First-principles data

## hydroxylated m-HfO₂(001) slab with 7.6 bridge-bonded OH per nm² of surface, O atom (in C5HF6O2; bonded to C, and to Hf of the surface) of reacted hexafluoroacetylacetone (enol) (split into C5HF6O2 (on Hf) and H (on O)), coverage 0.95 per nm²
r²SCAN on r²SCAN+rVV10 geometries results
remark: other products may be lower
O Bader charge (ground state): -1.23 e
Bader charge on O in the core-hole state, including the charge of the hole: -0.73 e
number of electrons gained by the adsorbate on core-hole formation from Bader analysis, which overestimates the charge transfer: 0.13

## orthorhombic Mo₂C (space group Pbcn, #60), one O atom captured by the Mo monovacancy, O next to 5 Mo and 2 C
r2SCAN results
Bader charge on O: -1.18 e
QTAIM atomic basin volume of O: 9.0 Å³

## hydroxylated α-Al2O3(0001), with 15.3 bridging OH per nm², O atom (bonded to C and Nb; accepting 2 H bonds from O; one of 5 alike) of intact adsorbed Nb(OEt)5, coverage 0.73 per nm²
r²SCAN on r²SCAN+rVV10 geometries results
O Bader charge (ground state): -1.20 e
Bader charge on O in the core-hole state, including the charge of the hole: -0.73 e
number of electrons gained by the adsorbate on core-hole formation from Bader analysis, which overestimates the charge transfer: 0.13
peak-to-peak variation of the initial-state oxygen 1s shift among like atoms: 0.34 eV

## hafnon (HfSiO₄), phosphorus substitutional on silicon adjacent to a silicon monovacancy, charge -3
r2SCAN results
average Bader charge of 2 O atoms 2.6 Å from the defect center (higher-valued of 2 types at that distance): -1.38 e
Q_O (Bader, single atom at r = 3.0 Å from the defect centre): -1.18 e
Q_O (Bader, single atom at r = 3.2 Å from the defect centre): -1.49 e
Q_Hf (Bader, single atom at r = 3.2 Å from the defect centre): 2.70 e
Q_O (Bader, single atom at r = 3.5 Å from the defect centre): -1.49 e
Q_O (Bader, single atom at r = 4.2 Å from the defect centre): -1.18 e

## pristine Si₀.₅Ge₀.₅(100) with buckled dimers in a p(2×2) arrangement, O atom (bonded to H and O, and to Si of the surface) of intact adsorbed H2O2, coverage 0.82 per nm²
r²SCAN on r²SCAN+rVV10 geometries results
remark: one random arrangement of the alloy; at best metastable, as a reacted form is lower; less sure, as electrons probably drifted into a level that the hole pulls down
Bader charge on O in the core-hole state, including the charge of the hole: -0.64 e
number of electrons gained by the adsorbate on core-hole formation from Bader analysis, which overestimates the charge transfer: 0.64

## quartz-type GeO₂, aluminum substitutional on germanium adjacent to an oxygen monovacancy, charge +1, atom: O with 1 Al at 1.70 Å and 1 Ge at 1.71 Å, 1.7 Å from the defect
r2SCAN results
net Bader charge on O in the ground state: -1.43 e
Δq_Bader(O) relative to the pristine bulk: -0.17 e

## beta-Ga₂O₃, chlorine substitutional on oxygen adjacent to a lithium substitutional on gallium, charge -1, on the Ga site with 4 O at 1.84 to 1.87 Å and the O site with 3 Ga at 1.84 to 1.94 Å
r2SCAN results
O Bader charge (mean of 4 atoms, 3.9 Å from defect centre): -1.31 e
O Bader charge (mean of 2 atoms, 4.0 Å from defect centre): -1.31 e
Q_Ga (Bader, single atom at r = 4.1 Å from the defect centre): 1.90 e

## hexagonal La₂O₃ (space group P3̄m1, #164), silicon substitutional on lanthanum adjacent to an oxygen monovacancy, charge +3, on the O site with 6 La at 2.73 Å and the O site with 4 La at 2.37 to 2.45 Å, atom: O with 1 Si at 1.68 Å and 3 La at 2.45 to 2.51 Å, 1.7 Å from the defect
r2SCAN results
net Bader charge on O in the ground state: -1.54 e
Δq_Bader(O) relative to the pristine bulk: -0.18 e

## ordered Hf₀.₅Zr₀.₅O₂ (space group Pc, #7), carbon substitutional on oxygen adjacent to a titanium substitutional on hafnium, polar orthorhombic phase, Hf and Zr in alternate (001) planes, charge +2, on the O site with 2 Hf at 2.04 to 2.13 Å and 1 Zr at 2.17 Å
r2SCAN results
Q_O (Bader, single atom at r = 1.6 Å from the defect centre): -1.20 e
Q_O (Bader, single atom at r = 1.8 Å from the defect centre): -1.22 e
Q_O (Bader, single atom at r = 2.2 Å from the defect centre): -1.32 e
Q_O (Bader, single atom at r = 2.5 Å from the defect centre): -1.32 e
Q_Hf (Bader, single atom at r = 2.8 Å from the defect centre): 2.58 e
Q_Zr (Bader, single atom at r = 3.0 Å from the defect centre): 2.64 e

## bare Ti(0001), O atom (bonded to 6 Ti of the surface) of reacted Mo(CO)6 (split into C4MoO4 (on Ti), C (on Ti), O (on Ti) and CO (on Ti)), coverage 0.84 per nm²
r²SCAN on r²SCAN+rVV10 geometries results
remark: other products may be lower
O Bader charge (ground state): -1.45 e
Bader charge on O in the core-hole state, including the charge of the hole: -0.92 e
number of electrons gained by the adsorbate on core-hole formation from Bader analysis, which overestimates the charge transfer: 0.51

## SiO₂(101) (α-cristobalite, single SiOH: 4.9 nm⁻²), O atom (in C3H8O3V; bonded to H and V; donating an H bond to O) of the adsorbed product of the step O-VO(OiPr)2* + H2O → O-VO(OH)(OiPr)* + iPrOH (earlier: VO(OiPr)3 binds at O-H and loses OiPr as iPrOH), coverage 0.61 per nm²
r²SCAN on r²SCAN+rVV10 geometries results
remark: the product may have lower forms
O Bader charge (ground state): -1.16 e
Bader charge on O in the core-hole state, including the charge of the hole: -0.75 e
number of electrons gained by the adsorbate on core-hole formation from Bader analysis, which overestimates the charge transfer: 0.20

## bare amorphous InGaZnO₄ substrate, surface O atom (bonded to Ga and In, and to In of the adsorbate; 0.1 Å below the adsorbate-free surface's top heavy atom) beside adsorbed InCp (with a ligand detached from its metal), coverage 0.86 per nm²
r²SCAN on r²SCAN+rVV10 geometries results
remark: one small patch, and a learned potential made the glass; partly dissociated, with a bond stretched by over 18%
O Bader charge (ground state): -1.25 e
Bader charge on O in the core-hole state, including the charge of the hole: -0.78 e

## hydroxylated anatase TiO₂(001) surface (4.7 terminal OH/nm²), surface O atom (bonded to 2 Ti, and to Cl of the adsorbate; 0.9 Å below the adsorbate-free surface's top heavy atom) beside intact adsorbed ClF3, coverage 0.78 per nm²
r²SCAN on r²SCAN+rVV10 geometries results
remark: the real surface's full reconstruction is left out; partly dissociated, with a bond stretched by over 18%
O Bader charge (ground state): -0.93 e
Bader charge on O in the core-hole state, including the charge of the hole: -0.62 e

## cubic Y2O3 (space group Ia-3), Ge on Y's site next to a vacancy of O, charge +3, on the Y site with 6 O at 2.25 to 2.33 Å
r2SCAN results
Q_O (Bader, single atom at r = 3.3 Å from the defect centre): -1.48 e
O Bader charge (mean of 2 atoms, 3.6 Å from defect centre): -1.47 e
Q_O (Bader, single atom at r = 4.1 Å from the defect centre): -1.47 e
Q_O (Bader, single atom at r = 4.4 Å from the defect centre): -1.47 e
Q_O (Bader, single atom at r = 4.5 Å from the defect centre): -1.46 e
Q_Y (Bader, single atom at r = 4.6 Å from the defect centre): 2.21 e

## c-In₂O₃, aluminum substitutional on indium adjacent to a hafnium substitutional on indium, charge +1, on the In site with 6 O at 2.18 Å and the In site with 6 O at 2.13 to 2.23 Å, atom: O with 1 Al at 2.05 Å, 1 Hf at 2.07 Å and 2 In at 2.30 to 2.32 Å, 2.0 Å from the defect
r2SCAN results
net Bader charge on O in the ground state: -1.40 e
Δq_Bader(O) relative to the pristine bulk: -0.11 e

## a-Si₂N₂O carrying 1.7 NH₂, 3.4 OH and 3.4 NH groups per square nanometre, surface O atom (bonded to Si, and to B of the adsorbate; 1.0 Å below the adsorbate-free surface's top heavy atom) beside intact adsorbed BCl3, coverage 0.85 per nm²
r²SCAN on r²SCAN+rVV10 geometries results
remark: one small patch, and a learned potential made the glass; the surface is metastable, as it has a lower form; a bond of the surface opens
O Bader charge (ground state): -1.63 e
Bader charge on O in the core-hole state, including the charge of the hole: -0.93 e

## amorphous Ta2O5 with 4.7 OH per nm², surface O atom (bonded to 2 Ta; 1.9 Å below the adsorbate-free surface's top heavy atom) beside the adsorbed product of the step O-Ti(NMe2)3* + H2O → O-Ti(NMe2)2(OH)* + HNMe2 (earlier: Ti(NMe2)4 binds at O-H and loses NMe2 as HNMe2), coverage 0.79 per nm²
r²SCAN on r²SCAN+rVV10 geometries results
remark: one small patch, and a learned potential made the glass; the surface is metastable, as it has a lower form; the product may have lower forms
O Bader charge (ground state): -1.18 e
Bader charge on O in the core-hole state, including the charge of the hole: -0.73 e

## bare Cu(111) slab, O atom (in CO; bonded to C) of the adsorbed product of the step W(CO)6 → W(CO)5* + CO*, coverage 1.14 per nm²
r²SCAN on r²SCAN+rVV10 geometries results
remark: the product may have lower forms
O Bader charge (ground state): -1.06 e
Bader charge on O in the core-hole state, including the charge of the hole: -0.72 e
number of electrons gained by the adsorbate on core-hole formation from Bader analysis, which overestimates the charge transfer: 1.02

## additional O atom in a-Hf₄₁Si₁₁N₄₈, in one cell, at the highest saddle of the easiest endless path, with nearby atoms Si 1.90, Hf 2.02, Hf 2.15 Å away
r2SCAN results
remark: a learned potential made the glass
O Bader charge: -1.44 e
estimated partial volume per O atom: 8.9 Å³
max. host atom displacement (N moves most): 0.67 angstrom

## hydroxylated monoclinic ZrO2(001), with 7.5 bridging OH per nm², surface O atom (bonded to 2 Zr, and to Hf of the adsorbate; 0.7 Å below the adsorbate-free surface's top heavy atom; one of 2 alike) beside the adsorbed product of the step O-H* + Hf(NMe2)4 → O-Hf(NMe2)3* + HNMe2, coverage 0.93 per nm²
r²SCAN on r²SCAN+rVV10 geometries results
remark: the product may have lower forms
O Bader charge (ground state): -1.32 e
Bader charge on O in the core-hole state, including the charge of the hole: -0.81 e
peak-to-peak variation of the initial-state oxygen 1s shift among like atoms: 0.33 eV